{"compound": "p(2×2)-reconstructed Si(100) (initially bare, buckled dimers) after an uptake of 13.5 F atoms nm⁻²", "system": "one impact of a neutral 25 eV Xe atom, incident along the normal, on a line that passes 0.72 Å from F 1.0 Å above the top and 1.81 Å from Si 0.2 Å below the top, slab at 0 K, depths below the host's highest atom, negative above it", "method": "r²SCAN molecular dynamics", "remark": "the total energy wasn't well conserved; one trajectory, not a mean", "increase in potential energy at t = 63.8 fs [eV]": 6.49, "increase in potential energy at t = 82.7 fs [eV]": 8.77, "increase in potential energy at t = 191.1 fs [eV]": 15.95, "increase in potential energy at t = 350.1 fs [eV]": 12.32, "increase in potential energy at t = 551.1 fs [eV]": 9.15, "increase in potential energy at t = 698.1 fs [eV]": 7.49}
{"compound": "amorphous oxide of In and Ga in the atomic ratio 1:2", "system": "O atom (neighbours Ga at 1.81 Å (which has 4 O), In at 2.05 Å (5 O), In at 2.22 Å (7 O)), defect-free, quenched sample 6, 1 eV broadening, energy scale calibrated to ZnO's measured peak", "method": "LAK with a full core hole on r²SCAN geometries", "remark": "not checked against measurements; a learned potential made the glass", "X-ray absorption cross-section σ at O K-edge peak 1 of 3 [Mb]": 0.95, "peak absorption cross section at the oxygen K edge (2nd peak out of 3) [Mb]": 0.80, "photoabsorption cross-section σ at the 3rd of 3 O K-edge peaks [Mb]": 0.37}
{"compound": "silver (111) surface, bare before adsorption, with 3.5 × 10¹⁴ S atoms/cm² adsorbed", "system": "reaction H2S(g) → S(surface) + H2(g), 0.86 nm² cell", "method": "rev-vdW-DF2//r²SCAN+rVV10", "remark": "r2SCAN+rVV10 missed its lab check", "coverage-averaged reaction energy, 0 → this coverage [eV]": -0.46}
{"compound": "ZnF2 surface with (110) orientation", "system": "ligand transfer F* + GaCl3 → Cl* + GaFCl2, which hands Cl to a top Zn atom (originally bonded to 5 F), 1.65 nm² cell", "method": "RPBE//r²SCAN+rVV10", "remark": "not checked against measurements", "adsorption energy of the unreacted molecule (negative = exothermic) [eV]": -0.30, "reaction energy at infinite separation of both reactants and products [eV]": 0.25}
{"compound": "H2O* → OH* + H* on Cp-precovered Ru(0001) (1.9 Cp/nm²)", "system": "1.59 nm² cell", "method": "RPBE//rev-vdW-DF2", "remark": "the clean surface's cell may differ in width", "change in apparent activation energy relative to the clean surface, both measured from the gas phase [eV]": 0.02}
{"compound": "amorphous oxide of In and Zn in the atomic ratio 1:2", "system": "Zn atom (bonded to 4 O; 3.68 Å from the defect) at an O vacancy holding two H (charge 0; as two H on metals; the missing O was bonded to 1 In and 3 Zn; nearest metals Zn at 1.8 Å, In at 1.8 Å, Zn at 2.2 Å, Zn at 2.7 Å and In at 3.2 Å)", "method": "r2SCAN", "remark": "such values missed their lab check; a learned potential made the glass", "⁶⁷Zn quadrupole coupling C_Q (eQV_zz/h) [MHz]": -19.3, "asymmetry parameter η of the electric field gradient tensor": 0.23}
{"compound": "anatase titanium dioxide", "system": "nickel replacing titanium (Ni_Ti), charge +1, spin 1/2, about Cs symmetry, nucleus: Ti with 6 O at 1.81 to 2.17 Å, 2.17 Å from the atom with the most spin", "method": "r²SCAN on HSE06 geometries", "remark": "not checked against measurements; a lower, rearranged state exists", "quadrupole coupling constant eQV_zz/h for titanium-47 [MHz]": 30.8}
{"compound": "shorted metal/Al0.67Sc0.33N/metal structure ((0001)-oriented wurtzite film, Ru(0001) electrodes)", "system": "8 cation planes thick, ordered alloy with zigzag chains of the rarer cation, hcp Ru strained to fit the film, abrupt single-domain model, with 1/3 N removed for each outermost cation at its top interface, polarized toward the top interface, planes counted from the interface that the polarization points away from", "method": "r²SCAN+rVV10", "remark": "not checked against measurements", "LDOS at EF (cation plane 1) [per eV per cation]": 0.029, "LDOS at EF (cation plane 2) [per eV per cation]": 0.0031, "LDOS at EF (cation plane 3) [per eV per cation]": 0.00044, "LDOS at EF (cation plane 4) [per eV per cation]": 0.00011, "LDOS at EF (cation plane 5) [per eV per cation]": 0.00047, "LDOS at EF (cation plane 6) [per eV per cation]": 0.0021}
{"compound": "aqueous cleavage of the Si-O bond of Si(CH=CH2)(CH3)2-OSiH3 (a cluster model of a silylated oxide or low-k film) by H3PO4", "system": "3 further explicit waters, etchant at 1 mol/L, direct path with no adduct", "method": "LC-ωPBE-D3(BJ)/SMD//B3LYP-D4", "remark": "this method missed its lab check", "relative Gibbs energy of the pre-reactive complex (25 °C, separated reactants as zero) [kJ mol⁻¹]": 24.3, "activation free energy with respect to the isolated reactants at 25 °C (Si–O scission with new Si–O bond formation and 3 H transfers) [kJ mol⁻¹]": 94.8, "free energy of the product complex with respect to the isolated reactants at 25 °C [kJ mol⁻¹]": 14.8}
{"compound": "amorphous Ga2O3", "system": "O atom (bonded to 3 Ga; 2.97 Å from the defect) at an O vacancy holding one H (charge +1; as H on metal; the missing O was bonded to 3 Ga; nearest metals Ga at 1.7 Å, Ga at 1.9 Å, Ga at 2.8 Å, Ga at 2.9 Å and Ga at 3.2 Å)", "method": "HSE06 on r²SCAN geometries", "remark": "such values missed their lab check; a learned potential made the glass", "C_Q (e²qQ/h) of ¹⁷O [MHz]": 6.43}
{"compound": "SrRuO3/t-PbTiO3 (P4mm)/SrRuO3 (001) junction with RuO2-terminated electrodes at zero bias (short circuit)", "system": "17 cation planes thick, ending in PbO, cubic perovskite SrRuO3 strained to fit the film, abrupt single-domain model, with Ca in place of all the outermost cations at its top interface, polarized away from the top interface, planes counted from the interface that the polarization points away from", "method": "r²SCAN+rVV10", "remark": "not checked against measurements", "LDOS at EF (cation plane 13) [per eV per cation]": 4.8e-05, "LDOS at EF (cation plane 14) [per eV per cation]": 0.0013, "LDOS at EF (cation plane 15) [per eV per cation]": 0.0028, "LDOS at EF (cation plane 16) [per eV per cation]": 0.022, "LDOS at EF (cation plane 17) [per eV per cation]": 0.10}
{"compound": "vapor-phase conversion of SiF4 and GeH3 into SiF3 and GeH3F by an abstraction mechanism", "method": "transition-state theory with Eckart tunneling on PBE0-D3(BJ)//ωB97X-D3(BJ)", "common logarithm of the high-pressure limiting rate coefficient in cm³ molecule⁻¹ s⁻¹ at 100 °C": -33.9, "common logarithm of the high-pressure limiting rate coefficient in cm³ molecule⁻¹ s⁻¹ at 200 °C": -29.4, "common logarithm of the high-pressure limiting rate coefficient in cm³ molecule⁻¹ s⁻¹ at 300 °C": -26.4, "common logarithm of the high-pressure limiting rate coefficient in cm³ molecule⁻¹ s⁻¹ at 400 °C": -24.3}
{"compound": "B2H6 adsorbed on bare monoclinic HfO2(001)", "system": "coverage 0.95 per nm², intact", "method": "RPBE-D3//r²SCAN+rVV10", "remark": "not checked against measurements; the surface is metastable, as it has a lower form; at best metastable, as a reacted form is lower in r2SCAN+rVV10; a bond of the surface opens", "energy of adsorption, negative when adsorption is favorable [eV]": -0.55}
{"compound": "(0001)-oriented wurtzite-type Zn0.67Mg0.33O between Mo-terminated MoN(0001) electrodes at zero bias", "system": "8 cation planes thick, ordered alloy with zigzag chains of the rarer cation, NiAs-type MoN strained to fit the film, single domain, at the interface that the polarization points away from", "method": "r²SCAN+rVV10", "remark": "not checked against measurements; an interface reacted", "areal density of Mg(film)–Mo(electrode) contacts [per nm²]": 11.0, "minimum Mg(film)–Mo(electrode) interatomic distance d_min [Å]": 3.00, "average Mg(film)–Mo(electrode) bond length [Å]": 3.07}
{"compound": "cleavage of surface-bound SiI into adsorbed I and Si atoms on the Co/Si-terminated (110) facet of CoSi2", "method": "RPBE//rev-vdW-DF2", "remark": "not checked against measurements", "reaction energy for separately adsorbed reactants and products [eV]": 0.31}
{"compound": "clean α-Al2O3(0001) surface", "system": "Cl atom (in C2H6ClSi; bonded to Si) of reacted SiMe2Cl2 (split into C2H6ClSi (on O) and Cl (on Al)), coverage 0.73 per nm²", "method": "r²SCAN+rVV10", "remark": "other products may be lower", "r(Cl-Si) [Å]": 2.09, "Δz above the uppermost heavy atom of the adsorbate-free surface [Å]": 2.6}
{"compound": "gaseous MnCp(CO)(PF3)", "system": "name: carbonyl(cyclopentadienyl)(trifluorophosphine)manganese", "method": "PBE0-D3(BJ)//ωB97X-D3(BJ)", "remark": "not checked against measurements; a ground state's spin is unsure", "vertical ionization potential [eV]": 7.04, "adiabatic ionization energy (AIE) [eV]": 6.67, "E(neutral) − E(anion) with both at the neutral equilibrium geometry [eV]": 1.06, "adiabatic electron affinity (EA_a) [eV]": 1.53}
{"compound": "alpha-quartz silica", "space_group": "#154", "system": "technetium replacing silicon (Tc_Si), net spin 3 μB at charge -2 and 4 μB at charge -3, in a metastable form at charge -2", "method": "HISS", "remark": "an unsure charge correction; such values missed their lab check", "reorganisation energy λ for q = -2, starting at the q = -3 equilibrium geometry [eV]": 1.52, "Huang–Rhys S of the final charge state -2 after a vertical transition at the geometry of charge state -3": 50, "effective vibrational energy ħΩ of the charge -2 state along the -2/-3 configuration coordinate [meV]": 25, "reorganisation energy λ for q = -3, starting at the q = -2 equilibrium geometry [eV]": 1.52, "Huang–Rhys S of the final charge state -3 after a vertical transition at the geometry of charge state -2": 52, "effective vibrational energy ħΩ of the charge -3 state along the -2/-3 configuration coordinate [meV]": 24}
{"compound": "TaN (tantalum nitride)", "space_group": "#187", "system": "tin diffusion via vacancies, on N's site, paired with a vacancy of N", "method": "PBEsol on r²SCAN geometries", "remark": "not checked against measurements; may not be converged with the cell's size; a structure wasn't relaxed in its final electronic state", "vacancy–solute binding energy, positive for attraction [eV]": 0.65}
{"compound": "amorphous oxide of In and Zn in the atomic ratio 2:1", "system": "In atom (bonded to 5 O and 1 H; to 6 O without the defect; 1.85 Å from the defect) at an O vacancy with one H 4.4 Å away (charge -1; as H on metal; the missing O was bonded to 2 In and 2 Zn; the metals nearest to the vacant site are In at 1.8 Å, In at 2.0 Å, Zn at 2.2 Å, Zn at 3.2 Å and In at 3.5 Å)", "method": "HSE06 on r²SCAN geometries", "remark": "such values missed their lab check, which had only other elements; a learned potential made the glass; the structure isn't a minimum in HSE06; it may ionize in a larger cell; metals trap two of the electrons, and in HSE06 such forms are almost never as stable as charge +1", "¹¹⁵In quadrupolar coupling constant C_Q [MHz]": 165}
{"compound": "dissociation of adsorbed Hf(CH3O) into adsorbed Hf and adsorbed CH3O on Si-terminated HfSi(210) (axes b < c < a)", "method": "RPBE//rev-vdW-DF2", "remark": "this method puts whole depositions too far uphill", "reaction energy for separately adsorbed reactants and products [eV]": 0.83}
{"compound": "gaseous Mg(EtCp)F", "system": "name: (ethylcyclopentadienyl)fluoromagnesium", "method": "binary-encounter-Bethe (BEB) theory on G0W0 levels//ωB97X-D3(BJ)", "remark": "not checked against measurements", "total electron-impact ionization cross section Q_ion(70 eV) [Å²]": 20.6, "total electron-impact ionization cross section Q_ion(100 eV) [Å²]": 20.1, "total electron-impact ionization cross section Q_ion(200 eV) [Å²]": 16.0, "total electron-impact ionization cross section Q_ion(500 eV) [Å²]": 9.43, "total electron-impact ionization cross section Q_ion(1000 eV) [Å²]": 5.73}
{"compound": "GaAs", "space_group": "F-43m", "system": "ordered alloy with Se on 1 of 8 As sites, neutral Ga8As7Se cell of symmetry F-43m, in tension along [111], other stresses relaxed", "method": "RPBE", "σ_true at 1% tensile strain [GPa]": 0.70, "σ_true at 2.5% tensile strain [GPa]": 1.88, "σ_true at 5% tensile strain [GPa]": 3.72, "σ_true at 7.5% tensile strain [GPa]": 5.43, "σ_true at 10% tensile strain [GPa]": 6.76, "σ_true at 11.2% tensile strain [GPa]": 7.13}
{"compound": "zero-bias junction of FE Hf0.5Zr0.5O2(001) (Pca2_1) with Ta-terminated TaN(111) on both sides", "system": "8 cation planes thick, ordered alloy, rock-salt TaN strained to fit the film, abrupt single-domain model, polarization counted from cubic fluorite, with 1/2 F added for each outermost cation at its top interface, polarized away from the top interface", "method": "r²SCAN+rVV10", "remark": "not checked against measurements; an electrode reconstructed", "electric field in the film perpendicular to the interfaces (positive in the polarisation direction) [MV/cm]": 2.5}
{"compound": "Hf0.5Zr0.5O2 in the polar orthorhombic Pca2_1 phase", "system": "(011) film at +3% biaxial strain, one quasi-random Hf16Zr16O64 cell, uniform polarization reversal with oxygen crossing the cation planes, through Pbcm", "method": "PBEsol", "remark": "the same calculation in r2SCAN+rVV10 missed its lab check; real films switch at far lower fields", "Ec,int from the path's maximum slope, forward direction [MV/cm]": 14.2, "intrinsic coercive field from the maximum slope of the switching path, backward [MV/cm]": 14.6}
{"compound": "gaseous TeH(NiPr2)", "system": "name: (diisopropylamido)hydridotellurium", "method": "ωB97X-D3(BJ)", "ZPE [eV]": 5.518}
{"compound": "thermal ALD of rhodium on Rh(211) with [RhCl(PF3)2]2 as the precursor and H2O as the co-reactant", "system": "doses: 10 Pa for 2 s then 100 Pa for 10 s, with 5 s purges", "method": "a mean-field microkinetic model on RPBE//rev-vdW-DF2 (worse than guessing on published processes)", "remark": "this model missed its lab check; every site acts as a step edge in the model; saturation is unsure, as dense layers rebuild the surface; no growth of Rh; that may be false, as this functional puts deposition too far uphill", "net growth per cycle (GPC) of Rh at 200 °C [atoms/nm²]": 0.015}
{"compound": "wurtzite AlN", "space_group": "P63mc", "system": "Sc on Al's site next to a vacancy of N, charge -1, spin 1, about Cs symmetry, nucleus: Al with 4 N at 1.89 to 1.90 Å, 4.84 Å from the atom with the most spin", "method": "DD-PBE0 on HSE06 geometries", "remark": "the isotropic part lacks core polarization", "²⁷Al Fermi contact coupling A_iso [MHz]": 8.00, "²⁷Al anisotropic hyperfine constant b (A∥ = a + 2b) [MHz]": 0.71}
{"compound": "V2N (divanadium nitride)", "space_group": "#162", "system": "molybdenum diffusion via vacancies, on V's site, paired with a vacancy of V", "method": "RPBE on r²SCAN geometries", "remark": "not checked against measurements", "vacancy–solute binding energy, positive for attraction [eV]": 0.21}
{"compound": "gaseous LaCl2(OSiMe3)⁻", "system": "doublet, anion of: dichloro(trimethylsiloxo)lanthanum", "method": "ωB97X-D3(BJ)", "ZPE [eV]": 3.169}
{"compound": "a shorted capacitor of polar (Pca21) ZrO2 (111) between Ru(0001) electrodes", "system": "6 cation planes thick, hcp Ru strained to fit the film, abrupt single-domain model, polarization counted from cubic fluorite, with 1/2 H added for each outermost cation at its top interface, polarized away from the top interface, at the interface that the polarization points away from", "method": "r²SCAN+rVV10", "remark": "not checked against measurements", "areal density of Zr(film)–Ru(electrode) contacts [per nm²]": 28.4, "minimum Zr(film)–Ru(electrode) interatomic distance d_min [Å]": 3.09, "average Zr(film)–Ru(electrode) bond length [Å]": 3.50}
{"compound": "Si-O bond-breaking step in wet etching of Zr silicate by aqueous H3PO4 (cluster model SiF3-OZr(OH)3)", "system": "3 further explicit waters, etchant at 1 mol/L, associative path", "method": "PBE0-D3(BJ)/SMD//B3LYP-D4", "remark": "this method missed its lab check; includes the metal's uptake of water; the metal may hold too few waters; forms with a further bridge, which can be much lower, were left out", "relative Gibbs energy of the pre-reactive complex (25 °C, separated reactants as zero) [kJ mol⁻¹]": -42.9, "free energy of the Si–O bond-forming transition state TS1 relative to the isolated reactants at 25 °C [kJ mol⁻¹]": -5.4, "ΔG(INT1, adduct) at 25 °C relative to separated reactants [kJ mol⁻¹]": -44.4, "ΔG(separated reactants → TS2) at 25 °C with 2 H transfers in TS2 [kJ mol⁻¹]": -7.6, "second-intermediate free energy referenced to the free reactants (adduct, 25 °C) [kJ mol⁻¹]": -18.7, "free energy of the product complex with respect to the isolated reactants at 25 °C [kJ mol⁻¹]": 8.0}